Computed values

## Rb₃Cl₂ in P3̄m1, #164
PBE results
crystal density: 2.28 g/cm³
E_hull (compound itself excluded from the hull): 33 meV/atom
cohesive energy: 2.59 eV per atom
DOS at the Fermi level: 0.19 per eV per atom

## Sr₂CaF₆ in Immm, #71
HSE06 results
calculated electronic band gap: 9.07 eV

## NbOCl3·H2O in P21/m
r2SCAN results
crystal density: 2.54 g/cm³
E_hull (compound itself excluded from the hull): -13 meV/atom
cohesive energy: 4.21 eV per atom

## Mg₂Ru₂Ge in P4/mbm, #127
r2SCAN results
remark: the magnetic order is undecided
total magnetic moment per atom: 0.12 Bohr magnetons per atom